Simulation summary

formula, space group, system, theory, computed E_gap [eV], measured
B1 zinc oxide, -, "uniaxial ε_[111] = -1.5%, ε⊥ = 0", TASK, 2.45, unstrained ZnO (phase not stated): band gap = 3.37 eV (intrinsic ZnO)
stannite Ag2ZnSiSe4, I-42m, -1.5% biaxial strain in the (001) plane, HSE06, 1.43, -
face-centered cubic rhodium, -, +2.4% strain applied along the [111] axis, HSE06, 0.00, "unstrained Rh (Fm-3m): band gap = 0 eV (a metal, no gap)"
Y₆N₅F, No. 12, -, optB88-vdW, 0.00, -